Calculated properties

According to PBEsol, Ca3S2Te (P-3m1) (-2.25% biaxial strain in the (0001) plane) has a volume of 24.3 Å³ per atom.